First-principles data

Task: estimate the Boltzmann equation in r2SCAN result for GaSiCN (P3m1) (temperature: 300).
Answer: r2SCAN BTE lattice thermal conductivity at 300 K, averaged over x, y and z 205.57 W/m·K, lowest directional κ$_L$ at 300 K (r2SCAN) 174.7 W/m·K, κ$_L$ anisotropy (max/min) at 300 K from the r²SCAN phonon BTE 1.27, mean ratio of phonon line width to phonon frequency at 300 K (DFT-BTE, r2SCAN) 0.25 % and ratio of coherence conductivity κ$_c$ to total lattice thermal conductivity κ$_L$ at 300 K (BTE with the r2SCAN functional) 0.02 %

Task: estimate the Boltzmann equation in r2SCAN result for cubic zinc sulfide (temperature: 300).
Answer: r2SCAN BTE lattice thermal conductivity at 300 K, averaged over x, y and z 35.99 W/m·K, lowest directional κ$_L$ at 300 K (r2SCAN) 36.0 W/m·K, κ$_L$ anisotropy (max/min) at 300 K from the r²SCAN phonon BTE 1.00, mean ratio of phonon line width to phonon frequency at 300 K (DFT-BTE, r2SCAN) 1.79 % and ratio of coherence conductivity κ$_c$ to total lattice thermal conductivity κ$_L$ at 300 K (BTE with the r2SCAN functional) 1.08 %
When it is measured, the thermal conductivity is 27 W/(m K) (cubic, single crystal, undoped).

Task: estimate the Boltzmann equation in r2SCAN+rVV10 result for orthorhombic TlBiS$_4$ (Pcca) (temperature: 300).
Answer: r2SCAN BTE lattice thermal conductivity at 300 K, averaged over x, y and z 0.76 W/m·K, lattice thermal conductivity along the least conductive direction at 300 K (BTE, r2SCAN) 0.52 W/m·K, κ$_L$ anisotropy (max/min) at 300 K from the r²SCAN phonon BTE 1.85, mean ratio of phonon line width to phonon frequency at 300 K (DFT-BTE, r2SCAN) 5.80 % and ratio of coherence conductivity κ$_c$ to total lattice thermal conductivity κ$_L$ at 300 K (BTE with the r2SCAN functional) 25.00 %

Task: estimate the Boltzmann equation in r2SCAN result for monoclinic Pb$_4$Sn$_2$SbAsO$_{13}$ (C2) (temperature: 300).
Answer: r2SCAN BTE lattice thermal conductivity at 300 K, averaged over x, y and z 1.33 W/m·K, lattice thermal conductivity along the least conductive direction at 300 K (BTE, r2SCAN) 1.23 W/m·K, κ$_L$ anisotropy (max/min) at 300 K from the r²SCAN phonon BTE 1.20, average frequency-normalised phonon broadening at 300 K at the r2SCAN level 3.9 % and proportion of the phonon thermal conductivity due to interband tunnelling at 300 K in r2SCAN 48 %